Calculated properties

At the HSE06 level, Sc₂UO₆ (scandium uranium oxide) in P3̄1m shows a calculated min. direct gap of 3.39 eV.

At the strained cells' stresses (r2SCAN) level, RaTa₈O₁₄ (radium tantalum oxide) in Pbam shows an AMSET input longitudinal modulus of 372 GPa.

According to r2SCAN, from the optical spectrum, MgZrGa₂ intermetallic in P4/mmm has an intraband plasma frequency of 5.50 eV.

According to Boltzmann equation in r2SCAN, ordered Ga₀.₅Al₀.₅P in P4̄m2 has a wave-like tunneling fraction of the lattice thermal conductivity at 300 K from the Boltzmann transport equation with r2SCAN of 0.10 %, a κ_ph anisotropy ratio (max/min, 300 K, r2SCAN-BTE) of 1.32, a smallest eigenvalue of the κ_L tensor at 300 K (r2SCAN-BTE) of 43.28 W/mK, a mean relative phonon linewidth at 300 K (BTE, r2SCAN) of 0.44 % and a directionally averaged lattice contribution to the thermal conductivity at 300 K (DFT, r2SCAN) of 52.6 W/mK.

According to strained cells' levels (r2SCAN, without spin-orbit coupling), tetragonal chalcocite (Cu₂S) (temperature: 600, bands: hse06, carriers: electrons, doping: 19) has a deformation potential constant E_1 for electrons of 5.9 eV.

According to PBEsol, with HSE06's band energies, AgCd₂AlSe₄ (silver cadmium aluminum selenide) in I4̄2m has a hole weighted mobility μ_w (mobility × DOS mass^(3/2)) of 61 cm2/V·s and an ab-plane hole mobility μ_h for tetragonal, trigonal or hexagonal symmetry of 28 cm2/V·s.

According to r2SCAN, the (113) surface plane of RbAu₃Sn₄ intermetallic in P4/mmm has an E_vac − E_F of 3.5 eV.

According to r2SCAN+rVV10, Sc₂NiAs (scandium nickel arsenide) in Amm2 has an E_f of -1.0 eV per atom.

According to HSEsol, ordered Mg₀.₅Zn₀.₅S in Pna2₁ has an ε_s of 7.

At the r2SCAN level, Sc₉Ga₃O₂ (scandium gallium oxide) in P3̄m1 shows an E_f of -1.3 eV per atom.

According to strained cells' stresses (r2SCAN), chalcopyrite AgInS2 in I-42d (temperature: 600, bands: hse06, carriers: electrons, doping: 19) has an AMSET input longitudinal modulus of 79 GPa.

According to HSEsol, Tl₃P₁₁ (thallium phosphide) in Cm has a net spin moment of 0.0 Bohr magnetons per atom.

At the HSE06 level, O5 S1 Sn1 in C2/c shows a calculated band gap of 5.0 eV.

At the r2SCAN+U level, Bi₂FeO₆ (bismuth iron oxide) in P321 shows an E_f of -1.2 eV per atom.

According to r2SCAN, Mg2GaPN4 in Pmn21 has a cell volume per atom of 11 Å3/atom.

At the r2SCAN+rVV10 level, Sc2SnO2 in I4/mmm shows a net spin moment of 0.0 Bohr magnetons per atom.

At the r2SCAN+D4 level, alpha-Zn2V2O7 in C2/c shows a net spin moment of 0.0 Bohr magnetons per atom.

According to r2SCAN, URuSb₂ (uranium ruthenium antimonide) in P4/nmm has a K_0 of 85 GPa.

At the a fit to the RPA's screening (on r2SCAN's bands) level, Ge1 Hg2 Se4 in I4̄ shows a screening parameter of 1.20 Å⁻¹.

According to r2SCAN, Ti₅NbC₃ (titanium niobium carbide) in C2/m (wavelength: 633, thickness: 10) has an average 400–700 nm optical absorption per particle volume for a small spherical nanoparticle in water of 18.3 μm² per μm³, an average 700–1350 nm optical absorption per particle volume for a small spherical nanoparticle in water of 5.2 μm² per μm³ and a mean imaginary relative permittivity ε″ due to interband transitions in the 800–2500 nm range of 38.7.

According to r2SCAN, a (112̄1)-oriented CaCu5-type LaCu₅ surface has an E_vac − E_F of 3.5 eV.

According to r2SCAN, YMoN₂ (yttrium molybdenum nitride) in Pnma has a phonon MFP at 50% of cumulative κ_L at 300 K from the Boltzmann transport equation with r2SCAN of 61.1 nm and a four-phonon scattering rate of heat-carrying phonons normalized to their total rate at 300 K (Boltzmann equation, r2SCAN functional) of 2.1 %.

According to r2SCAN+rVV10, ilmenite-type ZnTiO₃ has a lattice thermal conductivity along the a axis at 300 K from the Boltzmann transport equation with r2SCAN of 7.29 W/mK, a κ_L along b at 300 K (r2SCAN, phonon BTE) of 7.29 W/mK, a c-axis κ_lat at 300 K from first-principles Boltzmann transport (r²SCAN) of 6.10 W/mK, a phonon MFP at 50% of cumulative κ_L at 300 K from the Boltzmann transport equation with r2SCAN of 41.1 nm, a r2SCAN-BTE orientationally averaged lattice thermal conductivity at 300 K in the isotopically pure limit of 6.96 W/mK and a four-phonon scattering rate of heat-carrying phonons normalized to their total rate at 300 K (Boltzmann equation, r2SCAN functional) of 10.4 %.

At the derived from AMSET without the carriers' screening of phonons (r2SCAN's bands fitted to HSE06's, with spin-orbit coupling), and from the phonons' Boltzmann equation (r2SCAN) level, h-YInO₃ shows a maximum n-type thermoelectric figure of merit at 900 K (κ_L scaled from 300 K) of 0.049.